Calculated properties

At the r2SCAN level, Ir on Si's site in TiSi2 [Cmcm] (the lowest of the inequivalent sites) (remark: not checked against measurements) shows a solution energy of Ir relative to bulk Ir and bulk Si of -0.60 eV.

At the ωB97M-V/C-PCM//B3LYP-D4 level, the aqueous cleavage of the Ge-O bond of GeF3-OSi(OH)3 (a cluster model of a silicate of Ge) by HF with H3O⁺ (3 further explicit waters, etchant at 1 mol/L, its parts already together, associative path) (remark: this method missed its lab check; no saddle was found, so a constrained structure stands in for it) shows a free energy of TS1 (Ge–F formation with H transfer) relative to the isolated reactants at 25 °C of 30.5 kJ/mol.